DFT results

aktashite (Cu6Hg3As4S12) by DFT (PBEsol) -> harmonic average of the effective mass of holes over crystal directions 0.212 mₑ
ordered Cd0.5Zn0.5O in P3m1, #156 by SevenNet-0 (machine-learned potential) -> frequency of the lowest Γ-point optical mode (negative values denote imaginary frequencies) 66.62 cm^-1
Ba2FeSnO6 in P4/mmm, #123 by DFT (PBE) -> magnetic moment per atom 0.37 μ_B/atom
KNCO in R3m by DFT (PBEsol) -> volume per atom 19.7 Å3/atom
NiMo in Pm-3m by DFT (PBE) (remark: doubtful: the cell is unstable against strain in DFT) -> elastic constant C11 110.8 GPa, elastic constant C12 292.1 GPa, elastic constant C44 82.07 GPa
TiSi2O6 in C2, #5 by PET-MAD-S 1.6 (machine-learned potential) -> volume per atom 14.5 Å3/atom
Ba2ZrSi2O8 in P4bm, #100, +3% biaxial strain in the (001) plane by DFT (PBE) -> E(ε) − E(0) 16.61 meV/atom, mean in-plane stress σ∥ (positive = tensile) 5.636 GPa
vacancy-ordered double perovskite cesium tellurium chloride, -1% biaxial strain in the (001) plane by GLLB-SC -> average electron effective mass 0.79 mₑ